LiAsSe2 [R3m] was studied in TASK, where its direction-averaged hole mass mh (harmonic mean) equals 0.487 m0. ZrLaNaO4 [P4/nmm] was studied in GGA-PBEsol (remark: doubtful), where its direction-averaged hole mass mh (harmonic mean) equals 5.172 m0. AsSe2S3F [P1] was studied in rVV10, where its direction-averaged hole mass mh (harmonic mean) equals 0.670 m0, its G_Hill equals 7.88 GPa, its VRH Young's modulus equals 20.49 GPa, its highest Gamma-point phonon wavenumber of the calculated cell equals 441.0 cm⁻¹ and its ν_VRH equals 0.301. As measured, BiSbTe3 (R-3m) has a hole mass of 0.14 m_e (single crystal, cyclotron mass, field normal to sample surface, p-type metallic sample, Shubnikov-de Haas oscillations). BiSbTe3 [P2/m] was studied in AK13, where its direction-averaged hole mass mh (harmonic mean) equals 0.149 m0. Cs3Tl2InO6 [C2/m] was studied in r2SCAN+D4 (remark: doubtful), where its direction-averaged hole mass mh (harmonic mean) equals 1.713 m0. Within DFT-LDA, RbPbI3 [I4/mcm] is found to have a direction-averaged hole mass mh (harmonic mean) of 0.226 m0. Within HSE, KScIn2Br6 [R3] (remark: doubtful) is found to have a direction-averaged hole mass mh (harmonic mean) of 4.191 m0. Within optB88-vdW, Pt2HfSe5Te [Cm] is found to have a direction-averaged hole mass mh (harmonic mean) of 0.643 m0. Within GGA-PBEsol, Al2GaIn3P6 [P-4m2] is found to have a direction-averaged hole mass mh (harmonic mean) of 0.222 m0, a G_Hill of 38.75 GPa, a VRH Young's modulus of 99.37 GPa, an elastic modulus C11 of 136.3 GPa and an elastic modulus C12 of 33.88 GPa. Within r²SCAN, Mg4SrSO4 [C2/m] (remark: doubtful) is found to have a direction-averaged hole mass mh (harmonic mean) of 0.658 m0. Be4HgSe2Te3 [R3m] was studied in mBEEF, where its direction-averaged hole mass mh (harmonic mean) equals 0.335 m0. Within GGA-PBEsol, ScKPo2 [P6_3/mmc] is found to have a direction-averaged hole mass mh (harmonic mean) of 0.223 m0, a G_Hill of 16.49 GPa, a VRH Young's modulus of 41.52 GPa, an elastic modulus C11 of 51.04 GPa and an elastic modulus C12 of 19.14 GPa.